Computed values

Task: estimate the optPBE-vdW result for tetragonal La2 Pt3 Sn4 Zn1 (P-4m2, no. 115).
Answer: average DOS within approximately ±0.4 eV of the Fermi level 0.443 states/eV per atom

Task: estimate the TASK result for Sn_Ti in orthorhombic Ca1 O4 Ti2 (Cmcm, no. 63) (substituted fraction x = 1/12).
Answer: average DOS within approximately ±0.4 eV of the Fermi level 0.349 states/eV per atom

Q: What does rVV10 give for a neutral V vacancy (site 2 of 2) in VSb2Se4 (C2/m) (28-atom cell) (remark: doubtful: it relaxed to a cell whose proportions differ from the given one's by over 8%)?
A: The average DOS within approximately ±0.4 eV of the Fermi level is 0.405 states/eV per atom, the spin polarization near the Fermi level is 88.78 %, the total spin moment m_s of the cell is 7 μB and the highest spin moment of any atom is 2.336 μB.

Q: What does vdW-DF give for LaPt4 (I4/mmm)?
A: The average DOS within approximately ±0.4 eV of the Fermi level is 1.164 states/eV per atom.

Task: estimate the r²SCAN+rVV10 result for NbMo8 (I4/mmm).
Answer: average DOS within approximately ±0.4 eV of the Fermi level 0.562 states/eV per atom

Task: estimate the r²SCAN+SOC result for neutral V_S (site 2 of 4) in hexagonal Mo2 S8 W1 Zr1 (P-6m2, no. 187) (36-atom supercell).
Answer: average DOS within approximately ±0.4 eV of the Fermi level 0.153 states/eV per atom

Task: estimate the OFR2 result for neutral Sr_i in monoclinic Ag8 Mg1 Sr3 (Cm, no. 8) (36-atom supercell) (remark: doubtful: a label or description may not fit the structure that was computed).
Answer: average DOS within approximately ±0.4 eV of the Fermi level 0.491 states/eV per atom

Task: estimate the GAM result for HfTi5N5 (P-1).
Answer: average DOS within approximately ±0.4 eV of the Fermi level 0.493 states/eV per atom

Task: estimate the r²SCAN+SOC result for neutral C_i in trigonal C4 Hf3 Ti2 W3 (P3m1, no. 156) (48-atom supercell) (remark: doubtful: the cells may differ in a second way, such as a distortion that only some of them made, so their differences needn't come from the stated change).
Answer: average DOS within approximately ±0.4 eV of the Fermi level 0.621 states/eV per atom

Q: What does HSE06 give for Li_Zn in tetragonal Pd1 Pt2 Zn4 (I4/mmm, no. 139) (substituted fraction x = 1/16)?
A: The average DOS within approximately ±0.4 eV of the Fermi level is 0.213 states/eV per atom.

Q: What does r2SCAN give for a neutral H interstitial in Sc7Hf2 (P-31m) (27-atom cell)?
A: The average DOS within approximately ±0.4 eV of the Fermi level is 1.421 states/eV per atom.

Task: estimate the SOGGA result for neutral Fe_Pt in orthorhombic Fe3 Pd2 Pt1 (Pmmm, no. 47) (36-atom supercell).
Answer: average DOS within approximately ±0.4 eV of the Fermi level 0.837 states/eV per atom, spin polarization near the Fermi level -57.87 %, total spin moment m_s of the cell 62.16 μB and highest spin moment of any atom 3.020 μB

Q: What does SOGGA give for rhombohedral Au2 Cu1 Sn1 (R3m, no. 160)?
A: The average DOS within approximately ±0.4 eV of the Fermi level is 0.339 states/eV per atom.

Task: estimate the r²SCAN+SOC result for Sr_Ba (12-fold site) in tI32-BaGe3 (substituted fraction x = 1/8).
Answer: average DOS within approximately ±0.4 eV of the Fermi level 0.383 states/eV per atom

Task: estimate the r2SCAN result for a neutral Zn vacancy (4-fold site) in SrZn3Ga (I4mm) (25-atom cell).
Answer: average DOS within approximately ±0.4 eV of the Fermi level 0.434 states/eV per atom

Q: What does rMS-RPBEl give for Sn substituting for In (site 2 of 2) in Mg12PtIn3 (P4/mmm) (1 in 6)?
A: The average DOS within approximately ±0.4 eV of the Fermi level is 0.401 states/eV per atom.

Q: What does PBEsol give for orthorhombic Ga1 Ni2 Y2 (Immm, no. 71)?
A: The average DOS within approximately ±0.4 eV of the Fermi level is 0.767 states/eV per atom.

Q: What does vdW-DF2 give for Mg_In (next to 9 In) in trigonal Co1 In8 (P31m, no. 157) (substituted fraction x = 1/24)?
A: The average DOS within approximately ±0.4 eV of the Fermi level is 0.568 states/eV per atom.

Task: estimate the HSE06 result for rhombohedral C1 Hf6 N6 Zr1 (R3m, no. 160).
Answer: average DOS within approximately ±0.4 eV of the Fermi level 0.232 states/eV per atom

Q: What does SCAN give for V2SeS (Pmc21)?
A: The average DOS within approximately ±0.4 eV of the Fermi level is 0.771 states/eV per atom.

Q: What does PBEsol give for Sb_Zn in monoclinic Ag1 Bi1 Zn1 (C2/m, no. 12) (substituted fraction x = 1/8)?
A: The average DOS within approximately ±0.4 eV of the Fermi level is 0.300 states/eV per atom.

Task: estimate the r2SCAN result for orthorhombic Al1 Ga5 Mn6 (Cmmm, no. 65).
Answer: average DOS within approximately ±0.4 eV of the Fermi level 0.473 states/eV per atom, spin polarization near the Fermi level -23.74 % and highest spin moment of any atom 3.035 μB

Task: estimate the HSE06 result for neutral V_Y in tetragonal As1 Pt5 Y1 (P4/mmm, no. 123) (28-atom supercell).
Answer: average DOS within approximately ±0.4 eV of the Fermi level 0.238 states/eV per atom

Task: estimate the HSE06 result for neutral V_Pt in rhombohedral Pd5 Pt3 (R-3m, no. 166) (32-atom supercell).
Answer: average DOS within approximately ±0.4 eV of the Fermi level 1.147 states/eV per atom

Q: What does r2SCAN give for C_S in tetragonal S4 Sn1 Y5 (I4/m, no. 87) (substituted fraction x = 1/12)?
A: The average DOS within approximately ±0.4 eV of the Fermi level is 0.319 states/eV per atom.

Task: estimate the rev-vdW-DF2 result for tetragonal Mo1 Pd2 Pt12 V1 (I4/mmm, no. 139).
Answer: average DOS within approximately ±0.4 eV of the Fermi level 1.070 states/eV per atom

Q: What does HISS give for La3Ru2Sn7 (P2/m)?
A: The average DOS within approximately ±0.4 eV of the Fermi level is 0.463 states/eV per atom.

Q: What does r2SCAN give for Cd_Bi in rhombohedral Bi (substituted fraction x = 1/32)?
A: The average DOS within approximately ±0.4 eV of the Fermi level is 0.249 states/eV per atom.

Q: What does r2SCAN give for Mg_Zn (site 3 of 3) in monoclinic Ca2 Sr1 Zn9 (C2/m, no. 12) (substituted fraction x = 1/27)?
A: The average DOS within approximately ±0.4 eV of the Fermi level is 0.400 states/eV per atom.

Q: What does r²SCAN+SOC give for a neutral Ta vacancy (site 2 of 7) in Ta13Nb3 (Amm2) (32-atom cell) (remark: doubtful)?
A: The average DOS within approximately ±0.4 eV of the Fermi level is 1.183 states/eV per atom.

Task: estimate the HSE06 result for monoclinic Cu6 In6 La1 (C2/m, no. 12).
Answer: average DOS within approximately ±0.4 eV of the Fermi level 0.222 states/eV per atom

Q: What does r2SCAN give for Nb_W in tetragonal O4 V1 W1 (P-42_1m, no. 113) (25% Nb doping)?
A: The average DOS within approximately ±0.4 eV of the Fermi level is 0.296 states/eV per atom, the spin polarization near the Fermi level is 70.72 % and the highest spin moment of any atom is 1.859 μB.